DFT results

1. pristine (110) facet of Mo, ordered monolayer of the sulfonic acid C6H6O3S (R-SO3H → RSO3* + ½ H2, R = phenyl), Γ = 4.09 molecules nm⁻², 2/cell: r2SCAN+rVV10 on rev-vdW-DF2 geometries (remark: this kind of calculation missed its lab check; such changes were mostly too negative) change in work function on coating -2.95 eV
2. indium gallium oxide (amorphous, 2 In per 1 Ga), O atom (bonded to 3 In; to 4 In without the defect; 3.63 Å from the defect) at an O vacancy (charge +2; the missing O was bonded to 2 In and 2 Ga; nearest metals Ga at 2.3 Å, Ga at 2.3 Å, In at 2.4 Å, In at 2.4 Å and In at 3.6 Å): r²SCAN (remark: not checked against measurements; a learned potential made the glass; without the cell's charged background, about 0.2 eV higher per unit of positive charge; with the core hole its sign may differ) initial-state O 1s binding-energy shift (relative to its element's mean in the defect-free film) -0.55 eV, initial-state O 1s binding-energy shift (relative to the same atom without the defect) -0.13 eV